I$_{6}$ZnZr (space group R3, rhombohedral), +1.5% [11$\bar{2}$0]/[1$\bar{1}$00] shear strain
functional: DFT-LDA
remark: doubtful
electron effective mass: 0.54 m_e